Simulation summary

Calculations on a Ni dopant on a Ga site in monoclinic Ga2O3 (charge -1, spin 1, on the Ga site with 6 O at a mean 2.00 Å, about Cs symmetry, nucleus: Ga with 4 O at 1.80 to 1.88 Å, 3.35 Å from the atom with the most spin, mean of 2 alike) with PBEsol on HSE06 geometries yield a ⁶⁹Ga nuclear quadrupole coupling eQV_zz/h of 18.9 MHz and a Voronoi spin population of the atom of 0.005 electrons.

With a collision-limit estimate on PBE0-D3(BJ), we obtain for the gas-phase reaction AlCl3(SMe2) → AlCl3 + Me2S (remark: not checked against measurements) a log10(k∞,max/s⁻¹) at 200 °C of 3.7, a log10(k∞,max/s⁻¹) at 300 °C of 6.2 and a log10(k∞,max/s⁻¹) at 400 °C of 8.0.

Calculations on a free-standing (110) slab, 1.12 nm thick, of cubic Mo [No. 229] (slab of 5 atomic layers, ordered Cl adlayer (7.1 atoms/nm²) on the top surface) with PBEsol on rescaled r2SCAN geometries (remark: not checked against measurements; the adsorbed atoms are so close that they probably repel and overlap) yield an E_ads per Cl atom (vs. ½ Cl2, negative = exothermic, ZPE excluded) of -2.78 eV.

Calculations on monoclinic HfO2, space group P21/c, with La on 6.25% and Nb on 6.25% of cation sites (stress-free, Hf28La2Nb2O64 SQS supercell, one configuration) with r2SCAN+rVV10 yield a density ρ of 9.653 g/cm^3 and an effective polar phonon wavenumber of 327 1/cm.

With ωB97M-V//ωB97X-D3(BJ), we obtain for the gas-phase DEA pathway of GeCl3(NSi2H6) with GeCl3⁻ as the ionic fragment and NSi2H6 as the neutral fragment (remark: not checked against measurements) a thermochemical threshold at 0 K of -0.07 eV.

With transition-state theory with Eckart tunneling on PBE0-D3(BJ)//ωB97X-D3(BJ), we obtain for the homogeneous gas reaction GeCl4 + SiCl2 → GeCl3SiCl3 (bond insertion) (remark: the same calculation in ωB97M-V missed its lab check on rates; may be far slower at low pressure) a log10 of the bimolecular rate constant in cm³/(molecule·s) at 100 °C (high-pressure limit) of -17.0, a log10 of the bimolecular rate constant in cm³/(molecule·s) at 200 °C (high-pressure limit) of -16.5, a log10 of the bimolecular rate constant in cm³/(molecule·s) at 300 °C (high-pressure limit) of -16.2 and a log10 of the bimolecular rate constant in cm³/(molecule·s) at 400 °C (high-pressure limit) of -15.9.

With RPBE, we obtain for C interstitial at the Σ5 (310)[001] symmetric tilt grain boundary in CsCl-type RhAl (solute coverage of one atom per 0.84 nm²) (remark: not checked against measurements) a Δ(2γ_int) per solute atom in the Rice-Wang model, solute at its most stable site on either fracture surface (negative = embrittling) of -0.41 eV.

Calculations on the clean distorted cubic TaN(100) surface with an adsorbed Au_3 cluster (putative global minimum, unreacted with the surface) with RPBE (remark: the same calculation in r2SCAN+rVV10 missed its lab check; a soft, vacancy-free slab, unlike the real crystal) yield an Eb/n relative to isolated adatoms (positive = attractive) of 0.07 eV, a ΔE for detaching one adatom to infinite separation on the surface of 0.14 eV, an energy per atom relative to the bulk metal of 0.04 eV and a binding energy per atom relative to free atoms (positive = bound) of 2.41 eV.

Calculations on V_B in c-BAs (1E20 defects/cc, defect charge -3, free-carrier scattering off) with HSE06 (partly with r2SCAN force constants) + T-matrix and Boltzmann transport (remark: the same calculation in r2SCAN missed its lab check on dopants that give free carriers; from a small supercell, whose images affect the defect strongly; a lower structure may have been missed; this charge state may not be the stable one) yield a 300 K lattice thermal conductivity with phonon MFPs boundary-limited to 20 nm of 16.4 W m⁻¹ K⁻¹, a 300 K lattice thermal conductivity with phonon MFPs boundary-limited to 100 nm of 36.2 W m⁻¹ K⁻¹ and a 300 K lattice thermal conductivity with phonon MFPs boundary-limited to 1000 nm of 62.5 W m⁻¹ K⁻¹.

With scalar-relativistic ωB97M-V, we obtain for an isolated P⁰–Ca⁰ atom pair (most stable electronic state found, E = 0 for the dissociated atoms) (remark: not checked against measurements) a pair interaction energy at an interatomic distance of 0.15 Å of 10547.8 eV, a pair interaction energy at an interatomic distance of 0.2 Å of 6049.4 eV, a pair interaction energy at an interatomic distance of 0.25 Å of 3834.5 eV, a pair interaction energy at an interatomic distance of 0.3 Å of 2644.2 eV, a pair interaction energy at an interatomic distance of 0.35 Å of 1844.7 eV and a pair interaction energy at an interatomic distance of 0.4 Å of 1302.4 eV.

Calculations on the reaction phenol → OPh* + H* (by O-H scission, opening one of the surface's Si-O bonds) on amorphous SiO2 with 4.1×10¹⁴ OH/cm² (slab cell with a surface area of 1.45 nm²) with ωB97M-V//r2SCAN+rVV10 (remark: r2SCAN+rVV10 missed its lab check on barriers; a lower path may exist; one patch of a glass that a learned potential made; the slab has a lower form) yield a ΔETS (vs. separated reactants) of 0.54 eV.

Calculations on a C atom (in C4H10Al; bonded to 3 H and C; C-C 1.53 Å) of reacted AlEt3 (split into C4H10Al (on O) and C2H5 (on Ga)) on a-InGaZnO4 with OH coverage of 6.9 nm⁻² (θ = 0.86 nm⁻²) with PBEsol ΔSCF on r2SCAN+rVV10 geometries (remark: not checked against measurements; one small patch, and a learned potential made the glass; the surface is metastable, as it has a lower form; other products may be lower) yield a C 1s binding energy shift relative to C bonded to 3 H and C in gas-phase AlEt3 of -1.06 eV.

Calculations on gaseous SbH2(vinyl) with PBE0-D3(BJ) yield a total dipole moment of 0.66 D, a HOMO energy level of -7.20 eV, a calculated HOMO-LUMO separation of 6.69 eV, a ZPVE of 145.0 kJ/mol, a standard molar entropy at 298 K of 305 J/(mol K) and a harmonic frequency of the mode with the highest IR intensity of 1947 1/cm.

With r2SCAN, we obtain for an O atom (bonded to 3 In and 1 Zn; 3.84 Å from the defect) at interstitial H (charge -1; as a hydroxyl; nearest metals In at 2.4 Å, In at 2.6 Å, In at 2.6 Å, Ga at 2.7 Å and In at 3.0 Å) in amorphous In-Ga-Zn oxide (In:Ga:Zn = 5:1:3) (remark: not checked against measurements; a learned potential made the glass; the structure isn't a minimum in HSE06; it may ionize in a larger cell; metals trap two of the electrons, and in HSE06 such forms are almost never as stable as charge +1; without the cell's charged background, about 0.2 eV higher per unit of positive charge; with the core hole its sign may differ) an initial-state O 1s core-level binding energy shift relative to the O average in the defect-free film of -0.08 eV and a defect-induced initial-state shift in the O 1s binding energy of the same atom of -0.15 eV.

With scalar-relativistic CCSD(T), we obtain for an isolated Na⁰–S⁰ atom pair (energy: CM frame, scattering: classical, potential: repulsive part, state: lowest found) (remark: not checked against measurements) an elastic momentum-transfer cross section Qm at 100 eV of 2.45 Å², an elastic momentum-transfer cross section Qm at 300 eV of 1.36 Å², an elastic momentum-transfer cross section Qm at 1000 eV of 0.622 Å² and an elastic momentum-transfer cross section Qm at 3000 eV of 0.245 Å².

With r2SCAN-D4//ωB97X-D3(BJ), we obtain for gaseous Fe(CO)4(OH2)⁺ (doublet, cation of: aquatetracarbonyliron) an electronic energy of the quartet relative to the doublet of 1.17 eV.